Calculated properties

Within SevenNet-l3i5 (machine-learned potential), CoNiGeSi(010) surface (P2_1/m, #11) (8.1 Å film) is found to have a surface energy γ of 1.43 J m⁻².
Within DFT-r2SCAN, ordered AlP0.5As0.5(11-20) surface (P3m1, #156) (11.9 Å film) (remark: doubtful: it includes the strain energy of another functional's geometry) is found to have a surface energy γ of 0.84 J m⁻².
ordered Cd0.8Hg0.2S0.2Se0.8(11-20) surface (R3m, #160) (6.4 Å film) was studied in PET-OMat-S (machine-learned potential), where its surface energy γ equals 0.27 J m⁻².
Within PW91, BeGeAs2(11-20) surface (R3m, #160) (7.6 Å film) (remark: doubtful: it includes the strain energy of another functional's geometry) is found to have a surface energy γ of 0.70 J m⁻².
Within DFT-PBEsol, the (100) surface of tetragonal WO3 (P4/ncc) (5.3 Å film) is found to have a surface energy γ of 0.89 J m⁻².
Within MACE-MPA-0 (machine-learned potential), the (110) surface of LiCrRu2 (Fm-3m) (6.2 Å film) is found to have a surface energy γ of 1.84 J m⁻².
Within DFT-PBE, MgLa6In(010) surface (Cm, #8) (7.5 Å film) is found to have a surface energy γ of 0.79 J m⁻².
SnSi2CGe2(100) surface (Imm2, #44) (3.8 Å film) was studied in DFT-PBE, where its surface energy γ equals 0.75 J m⁻².
Cu5Zn2(11-20) surface (R-3m, #166) (6.6 Å film) was studied in DFT-PBE, where its surface energy γ equals 1.35 J m⁻².
SrCaPCl(110) surface (P4/mmm, #123) (6.1 Å film) was studied in revPBE+D3(BJ) (remark: doubtful: it includes the strain energy of another functional's geometry), where its surface energy γ equals 0.54 J m⁻².
WMo2Si6(001) surface (C222, #21) (13.2 Å film) was studied in RPBE (remark: doubtful: it includes the strain energy of another functional's geometry), where its surface energy γ equals 1.81 J m⁻².
Within PET-MAD-S 1.6 (machine-learned potential), Sc5InN6(100) surface (C2/m, #12) (9.5 Å film) is found to have a surface energy γ of 2.88 J m⁻².
The (100) surface of WMoSi4 (C2/m) (4.1 Å film) was studied in MACE-MPA-0 (machine-learned potential), where its surface energy γ equals 2.11 J m⁻².
Within vdW-DF-cx, ordered TiGe0.5Si1.5(100) surface (C2, #5) (4.2 Å film) (remark: doubtful: it includes the strain energy of another functional's geometry) is found to have a surface energy γ of 1.85 J m⁻².
ordered Mg0.5Cd0.5Te(110) surface (I-42d, #122) (6.9 Å film) was studied in DFT-PBEsol, where its surface energy γ equals 0.34 J m⁻².
WVO4(100) surface (Cmmm, #65) (9.9 Å film) was studied in DFT-r2SCAN (remark: not the ground state; doubtful: it includes the strain energy of another functional's geometry), where its surface energy γ equals 1.42 J m⁻².